[LAK on r²SCAN geometries] amorphous oxide of In and Ga in the atomic ratio 1:1, Ga atom (with a share of the trapped electrons; neighbours O at 1.90, 1.90 and 1.97 Å; nearest metal In at 2.71 Å; 1.44 Å from the defect) at an O vacancy with one H 2.1 Å away (charge -1; as H on metal; the missing O was bonded to 1 In and 2 Ga; the metals nearest to the vacant site are Ga at 1.4 Å, In at 1.7 Å, Ga at 2.5 Å, Ga at 3.4 Å and Ga at 3.4 Å) (remark: such values missed their lab check; a learned potential made the glass; the structure isn't a minimum in HSE06; metals trap two of the electrons, and in HSE06 such forms are almost never as stable as charge +1): nuclear quadrupole coupling constant C_Q of ⁷¹Ga = -21.8 MHz, quadrupole asymmetry parameter η = 0.54
[rev-vdW-DF2] SiH3SiH2 adsorbed at 2.9 CH2CHCH2 nm⁻² precoverage on the Ni-terminated δ-Ni2Si(100) surface (axes b<a<c), slab cell with a surface area of 1.05 nm² (remark: this method missed its lab check on clean surfaces; the layer rearranges into a higher form than its reference, and a lower one may exist; an adsorbate has partly split): formation energy with SiH4(g) and H2(g) as reference states = -1.64 eV
[r²SCAN+rVV10] orthorhombic Sb2Se3 in Pnma, interstitial Cl (remark: the guest may have taken a host atom's site): dNN(Cl–Sb) at q = +3 = 2.58 Å, dNN(Cl–Sb) at q = +1 = 2.59 Å
[LAK on r²SCAN geometries] GaP (F-43m) with In on 3.12% of the Ga sites (7.7×10²⁰ cm⁻³), periodic array of neutral dopants, at the undoped r2SCAN lattice, no spin-orbit coupling (remark: not checked against measurements): M_rms·V_cell for dopant scattering of electrons (q = 1.15 Å⁻¹, states 0.03 eV from Ec) = 10 eV Å³
[rev-vdW-DF2] overall reaction TiF4(g) + Si2Cl6(g) + 5H2(g) = TiSi2(s) + 6HCl(g) + 4HF(g) (remark: this method missed its lab check, putting depositions too far uphill): electronic energy of reaction = 8.37 eV, ΔrG at 200 °C, pi = 1 bar for every gas = 6.46 eV, ΔrG at 300 °C, pi = 1 bar for every gas = 6.02 eV, ΔrG at 400 °C, pi = 1 bar for every gas = 5.58 eV
[hybrid DFT (HSE06)] MgO in Fm-3m, B on Mg's site next to a vacancy of Mg, charge 0, spin 1/2, about Cs symmetry, nucleus: B with 3 O at 1.39 to 1.45 Å and 2 Mg at 2.40 Å, part of the defect, 3.34 Å from the atom with the most spin (remark: HSE06, which gave the structure, may spread the hole too far; in a test radical the isotropic part was over 25% off the all-electron value): smallest-magnitude principal value of the ¹¹B hyperfine tensor = 0.30 MHz, principal ¹¹B hyperfine coupling constant with the second-largest absolute value = -1.23 MHz, largest-magnitude principal value of the ¹¹B hyperfine tensor = -1.57 MHz, core-polarization contribution to the ¹¹B isotropic hyperfine coupling constant = 0.07 MHz
[DD-PBE0 on HSE06 geometries] HfZrO4 in Pc, Si on Hf's site next to W on Hf's site, polar orthorhombic phase, Hf and Zr in alternate (001) planes, charge 0, spin 1, about C1 symmetry, nucleus: Si with 4 O at 1.65 to 1.70 Å, part of the defect, 4.15 Å from the atom with the most spin (remark: the isotropic part lacks core polarization): isotropic ²⁹Si hyperfine parameter A_iso = -0.55 MHz, anisotropic part b of the silicon-29 hyperfine interaction (where A∥ = a + 2b) = -0.26 MHz
[HSE06 on r²SCAN geometries] amorphous oxide of In and Ga in the atomic ratio 2:1, H atom (neighbours In at 1.84 Å (which has 5 O), In at 1.98 Å (5 O); nearest O at 2.40 and 2.63 Å) at interstitial H (charge -1; as H on metal; nearest metals In at 1.8 Å, In at 2.0 Å, Ga at 2.7 Å, In at 3.5 Å and In at 3.6 Å) (remark: such values missed their lab check, which had only other elements; a learned potential made the glass; usually not the lowest form at this charge; includes a lasting rearrangement of the glass): electric quadrupole coupling constant C_Q of the ²H nucleus = 0.042 MHz, quadrupole asymmetry parameter η = 0.57
[r²SCAN+rVV10] ZrO2 in the antipolar Pbca structure, dual-substituted on the cation sublattice with 3.12% Sr and 6.25% Nb, cell and ions relaxed to zero stress, single Zr29Nb2SrO64 SQS cell: effective coordination number (ECN) of Nb = 6.6, average bond distance of Nb to its bonded neighbors = 2.049 Å, effective coordination number (ECN) of Zr = 6.8, average bond distance of Zr to its bonded neighbors = 2.149 Å, effective coordination number (ECN) of Sr = 6.9, average bond distance of Sr to its bonded neighbors = 2.392 Å
[r²SCAN+rVV10] monoclinic P21/c ZrO2 co-doped with Ge (6.25%) and Ti (6.25%) on the cation sublattice, cell and ions relaxed to zero stress, single Zr28Ge2Ti2O64 SQS cell: average QTAIM atomic charge of Ge = 2.51 e, average QTAIM atomic charge of Zr = 2.68 e, average QTAIM atomic charge of Ti = 2.36 e, average QTAIM atomic charge of O = -1.33 e
[HISS] monoclinic ZrO2 in P21/c, no. 14, manganese replacing zirconium, total magnetic moment 4 μB for q = -1 and 5 μB for q = -2 (remark: such values missed their lab check): free-to-bound emission linewidth at 0 K (electron capture in charge state -1) = 0.70 eV
[DFT (r2SCAN)] N dangling bond backed by three Ga, with the N replaced by S, near the SiO2/polar Al0.25Ga0.75N interfaces, 1.1 Å deep in Al0.25Ga0.75N, interface 2, N-face (000-1) Al0.25Ga0.75N/SiO2 (remark: one site in one model; a metastable level in HSE06; the carrier is trapped on other atoms nearby; the same calculation in HSE06 missed its lab check): trap energy ET − EV for the +1/0 transition, with respect to the Al0.25Ga0.75N valence band = 0.14 eV
[hybrid DFT (HSE06)] 4H-SiC in P63mc, Ge on Si's site next to a vacancy of C, on the hexagonal site of Si and the quasi-cubic site of C, net spin 1 μB at charge -1 and 0 μB at charge -2: (-2/-1) charge transition level above the VBM = 2.75 eV, (-2/-1) charge transition level below the CBM = 0.39 eV
[rev-vdW-DF2 with HSE06 band edges] MgZnSe2 in P-4m2, no. 115, iridium replacing zinc, ordered alloy, chemical potentials referenced to the elemental phases (remark: not checked against measurements): midgap formation energy = 4.00 eV, energetically most favorable charge state, Fermi level halfway between VBM and CBM = 0.00 e
[HSE06 on r²SCAN geometries] a-In–Ga–Zn–O with cation ratio In:Ga:Zn = 4:1:1, O atom (bonded to 4 In; 3.26 Å from the defect) at an O vacancy (charge 0; the missing O was bonded to 3 In and 1 Zn; nearest metals In at 1.9 Å, In at 2.2 Å, Zn at 2.5 Å, In at 2.6 Å and Ga at 3.2 Å) (remark: such values missed their lab check; a learned potential made the glass): ¹⁷O QCC (C_Q) = 2.45 MHz
[rev-vdW-DF2] SiH2I2(a) → SiH2I(a) + I(a) on Si-terminated Mo3Si(110) predosed to a coverage of 7.4 Br atoms/nm², slab cell with a surface area of 1.35 nm² (remark: this method missed its lab check on clean surfaces' barriers; the layer rearranges into a higher form than its reference, and a lower one may exist): activation barrier relative to the adsorbed reactant = 1.61 eV, reverse Ea relative to isolated adsorbed products = 0.62 eV
[r²SCAN+rVV10] 1T-ZrS2 monolayer, free-standing, with adjacent upper-face and lower-face S vacancies at minimum separation and one Sr atom, where the atom settles on the sheet (remark: this method missed its lab check): perpendicular distance from the mid-plane of the sheet = 2.83 Å
[LAK on r²SCAN geometries] a-In–Ga–Zn–O with cation ratio In:Ga:Zn = 1:4:1, Zn atom (bonded to 4 O; 3.37 Å from the defect) at interstitial H (charge +1; as a hydroxyl; nearest metals Ga at 2.4 Å, Zn at 2.5 Å, In at 2.6 Å, In at 2.8 Å and Zn at 3.4 Å) (remark: such values missed their lab check; a learned potential made the glass): ⁶⁷Zn NMR quadrupolar coupling parameter C_Q = 30.7 MHz
[HSE06 on r²SCAN geometries] Pb-doped 4H-SiC (P6₃mc, 1.56% of Si sites substituted, 7.6×10²⁰ cm⁻³), periodic neutral impurity centers of 3m symmetry, hexagonal site with a first shell of 4 C, pristine r2SCAN lattice vectors, non-SOC calculation (remark: this method missed its lab check; another form is close in energy, and other methods may prefer it): calculated ΔEg on doping (host-like band edges) = -0.017 eV
[rev-vdW-DF2 on r²SCAN+rVV10 geometries] one Si atom on free-standing monolayer 1H-WSe2 with two Se vacancies, one in each face and as close as they can be (remark: barely checked against measurements): energy released on binding the free atom at its most stable site = 4.04 eV, deepest-site energy referenced to an adatom on the defect-free sheet = -2.79 eV
[r²SCAN+rVV10] α-quartz SiO2(10-10) with 7.6 vicinal silanols per nm², etch step (*O)SiF3 + HCl(g) → *OH + SiClF3(g) (HCl breaking the last Si-O back bond; once the site has reacted with 2 HF), A_cell = 1.31 nm²: dipole moment change Δμz per cell (z pointing out of the surface, after minus before the step, any volatile product removed) = 0.03 e Å
[PBEsol ΔSCF on r²SCAN+rVV10 geometries] pristine titanium (0001) substrate, surface Ti atom (bonded to 2 H and 9 Ti, and to C of the adsorbate; level with the adsorbate-free surface's top heavy atom) beside reacted SiMe2(NMe2)2 (split into C4H10NSi (on Ti), 2 × H (on Ti) and C2H6N (on Ti)), adsorbed at an areal density of 0.84/nm² (remark: its lab check passed, but had no case like this; other products may be lower): Ti 2p3/2 core-level binding energy (CLBE, Fermi-level reference, aligned to one measured peak) = 453.86 eV, binding energy offset of the titanium 2p3/2 photoemission peak from the substrate's own peak = 0.12 eV
[BEEF-vdW on rev-vdW-DF2 geometries] pristine (111) facet of Ni, ordered monolayer of the thiol C12H10S (R-SH → RS* + ½ H2, R = biphenyl-4-yl) (remark: not checked against measurements; a small difference, which magnifies errors): incremental reaction energy per added molecule (3.21 → 3.85 nm⁻², negative if exothermic) = -1.5 eV, incremental reaction energy per added molecule (3.85 → 4.81 nm⁻², negative if exothermic) = -0.9 eV
[DFT (r2SCAN)] AlN, defect pair of zirconium replacing aluminum and an aluminum-site vacancy, charge -2, atom: N with 3 Al at 1.78 to 1.80 Å, 2.1 Å from the defect: N Bader charge q (ground state) = -2.32 e, shift in the QTAIM atomic charge of N from its value in the defect-free crystal = 0.08 e
[PBEsol on HSE06 geometries] monoclinic HfO2, defect pair of tungsten replacing hafnium and a hafnium-site vacancy, charge -3, spin 1/2, about C1 symmetry, nucleus: Hf with 7 O at 2.06 to 2.25 Å, 3.48 Å from the atom with the most spin (remark: hardly checked against measurements for such a metal; the isotropic part lacks core polarization): Hf-177 isotropic HFCC = 13.0 MHz, dipolar ¹⁷⁷Hf hyperfine coupling constant T (A∥ = a_iso + 2T) = -0.25 MHz
[DD-PBE0 on r²SCAN geometries] Ni_i in a-C:H with 36 at.% H, electron chemical potential at midgap (remark: not checked against measurements; the glass is a bond-switching model): stable charge state q = 0.00 e
[B3LYP-D4/C-PCM with 12 explicit outer waters] [Sc(C4H3O6)(H2O)4]⁰(aq), capped trigonal prismatic, singlet, ligand bound by 1 alcohol O and 2 carboxyl O, protonated at alcohol O; ligand, in any protonation state: L-tartrate: average scandium–alcohol O bond length = 2.043 Å, mean scandium–carboxyl oxygen bond length = 2.173 Å, average Sc–Ow bond distance = 2.248 Å, number of solute–outer water hydrogen bonds with the solute as donor = 8, number of HOH···solute hydrogen bonds from the outer waters = 7
[LAK on r²SCAN geometries] amorphous oxide of In and Zn in the atomic ratio 2:1, O atom (bonded to 3 In and 1 Zn; 3.93 Å from the defect) at interstitial H (charge -1; as H on metal; nearest metals In at 1.8 Å, In at 2.1 Å, In at 2.4 Å, Zn at 3.0 Å and Zn at 3.1 Å) (remark: such values missed their lab check; a learned potential made the glass; usually not the lowest form at this charge): ¹⁷O QCC (C_Q) = -2.34 MHz
[r²SCAN on r²SCAN+rVV10 geometries] pristine Cu2O(111), C atom (in C2H5; bonded to 2 H and C, and to O of the surface) of reacted GaEt3 (split into C4H10Ga (on O) and C2H5CuO (with CuO from the slab, with no bond to the surface)), adsorbed at an areal density of 0.81/nm² (remark: another termination may be more stable; the surface is metastable, as it has a lower form; includes a rearrangement of the slab; other products may be lower): ground-state q_Bader(C) = 0.49 e, Bader charge on C in the core-hole state, including the charge of the hole = -0.58 e, core-hole-induced increase in the adsorbate's Bader electron count (overestimates CT) = 0.62
[r²SCAN ΔSCF on r²SCAN+rVV10 geometries] pristine TiN(100), N atom (in C10H24N3W; bonded to C and W) of the adsorbed product of the step W(NtBu)2(NMe2)2 → W(NtBu)2(NMe2)* + NMe2*, adsorbed at an areal density of 0.86/nm² (remark: its lab check passed, but had no case like this; the product may have lower forms): N 1s core-level binding energy (CLBE, Fermi-level reference, aligned to one measured peak) = 397.42 eV, binding energy offset of the nitrogen 1s photoemission peak from the substrate's own peak = 0.20 eV, N 1s initial-state shift vs. the substrate line = -0.07 eV, ΔBE_final(N 1s) vs. substrate peak = 0.27 eV
[HSE06 on r²SCAN geometries] amorphous oxide of In and Ga in the atomic ratio 1:2, O atom (neighbours Ga at 1.84 Å (which has 4 O), Ga at 1.86 Å (4 O), Ga at 1.99 Å (4 O); H at 2.28 Å; 2.28 Å from the defect) at an O vacancy holding one H (charge +1; as H on metal; the missing O was bonded to 3 Ga; nearest metals Ga at 1.7 Å, Ga at 1.9 Å, Ga at 2.2 Å, In at 3.2 Å and Ga at 3.7 Å) (remark: such values missed their lab check; a learned potential made the glass; includes a lasting rearrangement of the glass): ¹⁷O QCC (C_Q) = 6.37 MHz, quadrupole asymmetry parameter η = 0.21
[transition-state theory on PBEsol] lone Mg adatom on stepped Pd(111) at the B step (triangular microfacet) (remark: the same calculation in r2SCAN+rVV10 missed its lab check on barriers; the program warned about an electronic state; only a scale, as the barrier is under 3 kT): Γ_hop per path on the terrace at 100 °C = 2e+11 s⁻¹, Γ_hop per path on the terrace at 250 °C = 4.3e+11 s⁻¹, Γ_hop per path on the terrace at 400 °C = 6.6e+11 s⁻¹